Computed values

With ωB97M-V//ωB97X-D3(BJ), we obtain for the gas-phase dissociation SnMe(NH2)3 → Sn(NH2)3 + CH3 (remark: not checked against measurements) a 0 K bond dissociation energy of 2.82 eV. Calculations on the reaction Ge2H6(g) + Cl* → GeH3* + GeH3Cl(g) (exchange with a surface group; the two bonds swap partners) at a surface Si atom that is rebonded to a step on Si(001)-(2×1)-Cl surface with SB steps (rebonded) (4.73 nm² cell) with RPBE//r2SCAN+rVV10 (remark: not checked against measurements) yield a reactant adsorption energy (negative if bound) of 0.29 eV and a reaction energy at the most stable site found, from separated reactants to separated products of 0.22 eV. Calculations on the reaction HfCp(NMe2)3 → C11H22HfN3* + H* (by C-H scission; HfCp(NMe2)3 = (cyclopentadienyl)tris(dimethylamido)hafnium) at a full inhibitor layer of hexafluoroacetylacetone (enol) (bound by Hhfac → C5HO2F6* + ½ H2; 2.5 per nm²) on clean Ru(0001) surface (1.57 nm² cell) with r2SCAN+rVV10 (remark: an unconfirmed saddle; the inhibitors move aside, over an unknown barrier) yield a transition-state Bader charge of the reacting Ru atom of 0.01 e, a transition-state Bader charge of the reacting C atom of 0.57 e and a transition-state Bader charge of the reacting H atom of -0.14 e. Calculations on the gas-phase reaction Ti(CH3CH(CH3)O)4 → Ti(CH3CH(CH2)O)(CH3CH(CH3)O)2 + CH3CH(CH3)OH with PBE0-D3(BJ) yield a magnitude of the imaginary vibrational wavenumber at the saddle point of 872 1/cm, a stretched C-H bond length in the TS geometry (bond breaking) of 1.535 Å, a stretched Ti-O bond length in the TS geometry (bond breaking) of 2.048 Å and an O-H separation at the saddle point for the nascent bond of 1.128 Å. With r2SCAN+rVV10, we obtain for the ligand transfer F* + TiCl4 → Cl* + TiFCl3, which hands Cl to a top Hf atom (originally bonded to 5 F and 3 O; already with 1 Cl in place of as many F) on F-terminated m-HfO2(-111) (18.3 F nm⁻²) (1.31 nm² cell) (remark: not checked against measurements; the ligand ends on another atom; the starting surface has a lower form; the surface is metastable, as it has a lower form) a reaction energy ΔE = E(separated products) − E(separated reactants) of 0.11 eV and a desorption energy of the product molecule of 0.36 eV. Calculations on interstitial hydrogen near the interfaces of a HfO2/SiO2 bilayer dielectric on Si(110) (2.3 Å into the amorphous HfO2 from interface 3, the second interface of SiO2 with HfO2, bonded to 1 O at charge +1, bonded to 3 Hf at charge -1) with DFT-r2SCAN (remark: one site in one model; one charge is only metastable; its depth differs with its charge; the same calculation in HSE06 missed its lab check) yield an E_t − E_v (+1/0), Si of 2.53 eV and an E_t − E_v (+1/-1), Si of 0.92 eV. Calculations on the 8-formula-unit anatase TiO2 cell containing 1 substitutional Sc_Ti and 1 interstitial Li_i (lowest arrangement found, stress-free, space group P1) with r2SCAN+rVV10 (remark: not checked against measurements) yield a shortest lattice parameter of 3.820 Å, a second-longest unit-cell edge of 3.851 Å, a maximum cell edge length, max(a, b, c) of 9.491 Å, a formula unit volume V_fu of 34.91 Å^3 and a maximum atomic displacement from ideal positions of 0.40 Å. With HSE06 on r2SCAN+rVV10 geometries, we obtain for Pca2₁ Hf0.5Zr0.5O2 with 3.12% Mg on cation sites, compensated by vacancies on 1.56% of O sites ((001) film at +2% biaxial strain, one quasi-random Zr16Hf15MgO63 cell, uniform polarization reversal through the tetragonal structure) (remark: the tetragonal structure is no minimum here, so the path may pass by others) a calculated VBM–CBM gap (at the transition state) of 5.5 eV. Calculations on the splitting of Co(CO)2* into Co(CO)* and CO* on the CoSi2(111) surface with silicon as the outermost layer with RPBE//rev-vdW-DF2 (remark: this method puts whole depositions too far uphill) yield a reaction energy for separately adsorbed reactants and products of -0.55 eV. Calculations on heavily doped InAs (F-43m) with 3.12% substitution of As by Bi ([Bi] = 5.6×10²⁰ cm⁻³) (periodic array of neutral dopants, at the undoped r2SCAN+rVV10 lattice, no spin-orbit coupling) with HSE06 on r2SCAN geometries (remark: not checked against measurements) yield a scattering potential of the dopant for conduction electrons (product of cell volume and r.m.s. matrix element, wave vector change 0.90 Å⁻¹, 1.27 eV from the band edge) of 60 eV Å³. Calculations on interstitial H in a stack of amorphous HfO2 and amorphous SiO2 between TiN(001) electrodes with 1.7 more O per nm² (10.9 Å from the electrode's outer plane at interface 1 (with the amorphous HfO2) and 1.4 Å from the boundary between the oxides, in the amorphous HfO2, 8.6×10¹³ per cm²) with DFT-HSE06 (remark: one site in one model) yield a number of electrons the electrode gains from the defect, from Bader analysis of -0.52, a shortest interatomic distance from the H atom to a bonded neighbor, Hf of 1.99 Å and an atoms-in-molecules (AIM) net charge on the hydrogen atom of -0.55 e. Calculations on Fe on Sn's site in rutile SnO2 (space group P42/mnm) (charge -1, spin 5/2, about D2h symmetry, nucleus: Sn with 6 O at 2.05 to 2.07 Å, 4.76 Å from the atom with the most spin, mean of 4 alike) with r2SCAN on HSE06 geometries yield a Voronoi atomic spin population ρ of 0.000 electrons. With HSE06 on r2SCAN geometries, we obtain for an O atom (bonded to 1 In, 2 Ga and 1 Zn; 2.87 Å from the defect) at an O vacancy holding one H (charge -1; as H on metal; the missing O was bonded to 2 In and 1 Ga; nearest metals In at 1.6 Å, In at 2.0 Å, In at 2.9 Å, In at 3.5 Å and Ga at 3.5 Å) in reduced-density amorphous InGaZnO4 (ρ = 5.24 g cm⁻³) (remark: such values missed their lab check; a learned potential made the glass; metals trap two of the electrons, and in HSE06 such forms are almost never as stable as charge +1; the sign means little, as η is near 1) a ¹⁷O C_Q of 2.88 MHz. Calculations on an O atom (bonded to 2 In and 1 Zn; 3.46 Å from the defect) at an O vacancy holding one H (charge -1; as H on metal; the missing O was bonded to 2 In and 1 Ga; nearest metals Ga at 1.5 Å, In at 1.7 Å, In at 2.3 Å, Ga at 3.8 Å and In at 3.9 Å) in amorphous In-Ga-Zn-O (In:Ga:Zn = 2:1:1) with LAK on r2SCAN geometries (remark: such values missed their lab check; a learned potential made the glass; metals trap two of the electrons, and in HSE06 such forms are almost never as stable as charge +1; the sign means little, as η is near 1) yield a ¹⁷O C_Q of -3.60 MHz. With DFT-HSE06, we obtain for V_O in amorphous In-Ga-O (In:Ga = 3:1 at. ratio) (mean over 3 sites with 3 In around the O site) (remark: a learned potential made the glass; probably too shallow; leaves out levels buried in the valence band; some of its traps are shallow in r2SCAN, and may ionise in a larger cell) an E_KS − E_CBM for the filled defect level, q = 0 of -1.05 eV. With HSE06 ΔSCF on r2SCAN+rVV10 geometries, we obtain for a surface O atom (bonded to Si; accepting an H bond from N, accepting an H bond from O; 0.1 Å below the adsorbate-free surface's top heavy atom) beside reacted HNEt2 (turned into C4H12N (with H from the slab, with no bond to the surface)) on OH-terminated amorphous SiO2 (4.1 OH nm⁻²) (coverage 0.69 per nm²) (remark: its lab check passed, but had no case like this; one small patch, and a learned potential made the glass; the surface is metastable, as it has a lower form; other products may be lower) an O 1s binding energy (referenced to the vacuum level of the adsorbate-free surface, calibrated to one measured line) of 536.11 eV and a ΔE_B(O 1s) relative to the substrate line of -2.06 eV. With r2SCAN-D4//PBE0-D3(BJ), we obtain for the gas-phase reaction ZnH(iPr) → ZnH2 + propene (remark: not checked against measurements) a molar enthalpy of reaction, Δ_rH_m, at 298 K of 86.9 kJ/mol. Calculations on an isolated system of one neutral iodine atom and one neutral xenon atom (lowest electronic state found, classical scattering by the repulsive part of the potential, I striking Xe at rest, by laboratory energy) with scalar-relativistic r2SCAN (remark: not checked against measurements) yield a cross-section for nuclear stopping at an energy of 197 eV of 652 eV Å², a cross-section for nuclear stopping at an energy of 590 eV of 1190 eV Å², a cross-section for nuclear stopping at an energy of 1967 eV of 2160 eV Å² and a cross-section for nuclear stopping at an energy of 5900 eV of 3400 eV Å². Calculations on Hf0.5Zr0.5O2:V,N (P21/c monoclinic) with 6.25% cation-site V and 3.12% anion-site N (stress-free, one quasi-random Hf15Zr15V2O62N2 cell) with r2SCAN+rVV10 yield a lattice angle β of 99.3 ° and a V per cation of 34.43 Å^3. With DFT-HSE06, we obtain for YPtIn (space group P-62m) (r2SCAN structure) a mean Fermi velocity v_F of 5.65 ×10⁵ m/s. With B2GP-PLYP-D3(BJ)//ωB97X-D3(BJ), we obtain for the gas-phase dissociative ionization e⁻ + Mo(CO)(PH3) → Mo(PH3) + CO⁺ + 2 e⁻ (remark: not checked against measurements; a ground state's spin is unsure; a species has a lower, rearranged form; the neutral has a lower form) a thermochemical onset at 0 K of 15.73 eV. Calculations on vacancy-assisted molybdenum migration in Rh (space group #225) (on Rh's site, paired with a vacancy of Rh) with DFT-r2SCAN yield a Bader charge of Mo in the lowest-energy configuration of 1.08 e, a local magnetic moment on Mo in the most stable configuration of 0.0 μ_B, a defect-induced volume change upon relaxation, lowest-energy state of -3.5 Å^3 and a closest Mo-Rh contact in the lowest-energy structure of 2.62 Å. Calculations on interfacial H in the Ru(0001)/β-Si3N4(0001) coincidence-lattice supercell (one solute atom per 1.58 nm², matched at 25:3 surface cells, rotated by 30°, Si3N4 strained by 2.6% and 2.6%) with DFT-r2SCAN (remark: not checked against measurements; an idealized interface, with no sites tried inside the Si3N4) yield an E_seg,min (from a bulk Ru interstitial site, negative if bound) of -0.70 eV. With ωB97M-V//ωB97X-D3(BJ), we obtain for gaseous ZrCl(OMe) (name: chloro(methoxo)zirconium) (remark: the singlet is spin-contaminated, so the true gap may differ much; a ground state's spin is unsure) a singlet–triplet electronic energy gap (E_S − E_T) of 0.02 eV. Calculations on the aqueous Si(OSiH3)2(OCH3)-OSiH3 + HF reaction (Si–O cleavage, SiO2 cluster model) (3 further explicit waters, etchant at 1 mol/L, associative path) with PBE0-D3(BJ)/SMD//B3LYP-D4 (remark: this method missed its lab check) yield a reactant-complex free energy at 25 °C, referenced to the free reactants of 29.0 kJ/mol, an activation free energy ΔG‡ from the isolated reactants to TS1 at 25 °C (H transfer with formation of the Si-F bond) of 70.7 kJ/mol, a Gibbs energy change from the separated reactants to the first intermediate (adduct) at 25 °C of 54.8 kJ/mol, a Gibbs free energy of the second intermediate (adduct) relative to the separated reactants at 25 °C of 51.5 kJ/mol and a G(product complex) − G(separated reactants) at 25 °C of 29.9 kJ/mol. Calculations on an isolated system of one neutral silicon atom and one neutral tin atom (lowest electronic state found, relative to the separate atoms) with scalar-relativistic ωB97M-V (remark: not checked against measurements) yield a potential energy of interaction with the atoms 0.7 Å apart of 473.0 eV, a potential energy of interaction with the atoms 0.8 Å apart of 287.2 eV, a potential energy of interaction with the atoms 0.9 Å apart of 175.8 eV, a potential energy of interaction with the atoms 1 Å apart of 110.4 eV, a potential energy of interaction with the atoms 1.1 Å apart of 71.20 eV and a potential energy of interaction with the atoms 1.2 Å apart of 46.82 eV. Calculations on the [Cu(C6H4NO2)(H2O)4]⁺ cation in water (octahedral, doublet, ligand bound by 1 carboxyl O and 1 ring N; ligand, in any protonation state: picolinate) with ωB97M-V/SMD//B3LYP-D4 with no outer waters yield an orbital energy of the HOMO of -10.132 eV, a lowest unoccupied molecular orbital (LUMO) energy (state may be diffuse) of -0.564 eV, a continuum solvation free energy ΔG_solv of -385.8 kJ/mol and a dipole moment about the center of mass of 20.86 D. Calculations on gaseous LaI2 with PBE0-D3(BJ) yield a distance from the central La to the ligand I atom of 2.928 Å, an intrinsic atomic orbital partial charge on the central lanthanum of 0.60 e and a q_Bader(La), central atom of 1.30 e. Calculations on lanthanum-doped wurtzite Al0.67Sc0.33N (16.7% of cation sites) ((0001) film at +3% biaxial strain, one quasi-random Al24Sc16La8N48 cell, uniform polarization reversal through the layered hexagonal structure) with r2SCAN+rVV10 (remark: this method missed its lab check; real films switch at far lower fields) yield an ideal coercive field from the steepest point of the switching energy profile, forward of 16.2 MV/cm and an intrinsic coercive field from the maximum slope of the switching path, backward of 15.9 MV/cm. Calculations on an In atom (bonded to 5 O; 2.83 Å from the defect) at interstitial H (charge +1; as a hydroxyl; nearest metals In at 2.6 Å, In at 2.7 Å, Ga at 2.8 Å, In at 2.8 Å and Ga at 2.9 Å) in amorphous In-Ga oxide (In:Ga = 1:1) with LAK on r2SCAN geometries (remark: such values missed their lab check, which had only other elements; a learned potential made the glass) yield a QCC C_Q for In-115 of 283 MHz. Calculations on P on N's site in beta-Si3N4 (space group P63/m) (charge +1, spin 1/2, on the N site with 3 Si at a mean 1.73 Å, about C3h symmetry, nucleus: Si with 4 N at 1.73 to 1.76 Å, 3.38 Å from the atom with the most spin, mean of 6 alike) with PBEsol on HSE06 geometries (remark: this charge is never the stable one) yield a Voronoi atomic spin population ρ of 0.002 electrons. With harmonic transition-state theory on optB88-vdW//rev-vdW-DF2, we obtain for Al(CH3CH(CH2)CH3)3F* + RuF4* → Al(CH3CH(CH2)CH3)2F* + Ru(CH3CH(CH2)CH3)F4* on the Al-terminated RuAl(100) surface (remark: the same calculation in rev-vdW-DF2 missed its lab check on barriers; the barrier may be too low, as DFT didn't follow the whole path) a common logarithm of the rate constant of the forward reaction in s⁻¹ per site, at 200 °C and unit coverages of 0.6, a common logarithm of the rate constant of the forward reaction in s⁻¹ per site, at 300 °C and unit coverages of 2.6, a common logarithm of the rate constant of the forward reaction in s⁻¹ per site, at 400 °C and unit coverages of 4.1 and a log10 k_b (s⁻¹ per site, unit coverages) at 300 °C of 4.7.